Simulation summary

At the r2SCAN level, N-doped CdTe (F-43m, 9.0×10²⁰ cm⁻³, 6.25% of Te sites substituted) (periodic impurity array (q = 0), undoped r2SCAN+rVV10 latt. params., w/o SOC) (remark: not checked against measurements) shows a scattering potential of the dopant for valence band holes (product of cell volume and r.m.s. matrix element, wave vector change 0.68 Å⁻¹, 0.19 eV from the band edge) of 33 eV Å³.
According to r2SCAN, GaP (F-43m) with Mg on 3.12% of the Ga sites (7.7×10²⁰ cm⁻³) (periodic array of neutral dopants, at the undoped r2SCAN lattice, no spin-orbit coupling) (remark: not checked against measurements) has a scattering potential of the dopant for valence band holes (product of cell volume and r.m.s. matrix element, wave vector change 0.58 Å⁻¹, 0.27 eV from the band edge) of 45 eV Å³.
At the TASK on r2SCAN geometries level, Mg-doped BP (F-43m, 6.25% of B sites substituted, 2.7×10²¹ cm⁻³) (neutral dopants on a regular lattice, r2SCAN cell of the dopant-free crystal, SOC off) (remark: not checked against measurements) shows a scattering potential of the dopant for valence band holes (product of cell volume and r.m.s. matrix element, wave vector change 0.98 Å⁻¹, 0.48 eV from the band edge) of 160 eV Å³.
At the r2SCAN level, Cd-doped InSb (F-43m, 4.5×10²⁰ cm⁻³, 3.12% of In sites substituted) (periodic impurity array (q = 0), undoped r2SCAN+rVV10 latt. params., w/o SOC) (remark: not checked against measurements) shows a scattering potential of the dopant for valence band holes (product of cell volume and r.m.s. matrix element, wave vector change 0.48 Å⁻¹, 0.25 eV from the band edge) of 50 eV Å³.
According to HSE06 on r2SCAN geometries, BAs (F-43m) with Si on 1.56% of the As sites (5.7×10²⁰ cm⁻³) (periodic array of neutral dopants, at the undoped r2SCAN lattice, no spin-orbit coupling) (remark: not checked against measurements) has a scattering potential of the dopant for valence band holes (product of cell volume and r.m.s. matrix element, wave vector change 0.57 Å⁻¹, 0.35 eV from the band edge) of 27 eV Å³.
According to TASK on r2SCAN geometries, GaAlAs₂ in the P-4m2 structure with 3.12% substitution of Al by Zn (3.4×10²⁰ cm⁻³) (neutral dopants arranged periodically in an ordered alloy, fixed undoped r2SCAN cell, without spin-orbit interaction) (remark: not checked against measurements) has a scattering potential of the dopant for valence band holes (product of cell volume and r.m.s. matrix element, wave vector change 0.48 Å⁻¹, 0.17 eV from the band edge) of 53 eV Å³.
According to TASK on r2SCAN geometries, Ca-doped InP (F-43m, 6.1×10²⁰ cm⁻³, 3.12% of In sites substituted) (periodic impurity array (q = 0), undoped r2SCAN+rVV10 latt. params., w/o SOC) (remark: not checked against measurements) has a scattering potential of the dopant for valence band holes (product of cell volume and r.m.s. matrix element, wave vector change 0.53 Å⁻¹, 0.23 eV from the band edge) of 51 eV Å³.
According to LAK on r2SCAN geometries, Na-doped CdTe (F-43m, 9.0×10²⁰ cm⁻³, 6.25% of Cd sites substituted) (periodic impurity array (q = 0), undoped r2SCAN+rVV10 latt. params., w/o SOC) (remark: not checked against measurements) has a scattering potential of the dopant for valence band holes (product of cell volume and r.m.s. matrix element, wave vector change 0.68 Å⁻¹, 0.19 eV from the band edge) of 44 eV Å³.
At the HSE06 on r2SCAN geometries level, GaAlAs₂ in the P-4m2 structure with 6.25% substitution of Ga by Cd (6.8×10²⁰ cm⁻³) (neutral dopants arranged periodically in an ordered alloy, fixed undoped r2SCAN cell, without spin-orbit interaction) (remark: not checked against measurements) shows a scattering potential of the dopant for valence band holes (product of cell volume and r.m.s. matrix element, wave vector change 0.55 Å⁻¹, 0.21 eV from the band edge) of 22 eV Å³.
According to r2SCAN, Be-doped GaP (F-43m, 3.9×10²⁰ cm⁻³, 1.56% of Ga sites substituted) (neutral dopants on a regular lattice, r2SCAN cell of the dopant-free crystal, SOC off) (remark: not checked against measurements) has a scattering potential of the dopant for valence band holes (product of cell volume and r.m.s. matrix element, wave vector change 0.50 Å⁻¹, 0.20 eV from the band edge) of 20 eV Å³.
According to HSE06 on r2SCAN geometries, cubic BN (F-43m) doped with Be on 6.25% of the B sites (5.3×10²¹ cm⁻³) (neutral dopants on a regular lattice, r2SCAN cell of the dopant-free crystal, SOC off) (remark: not checked against measurements) has a scattering potential of the dopant for valence band holes (product of cell volume and r.m.s. matrix element, wave vector change 1.23 Å⁻¹, 0.47 eV from the band edge) of 40 eV Å³.
According to LAK on r2SCAN geometries, Cd-doped GaP (F-43m, 7.7×10²⁰ cm⁻³, 3.12% of Ga sites substituted) (neutral dopants on a regular lattice, r2SCAN cell of the dopant-free crystal, SOC off) (remark: not checked against measurements) has a scattering potential of the dopant for valence band holes (product of cell volume and r.m.s. matrix element, wave vector change 0.58 Å⁻¹, 0.27 eV from the band edge) of 87 eV Å³.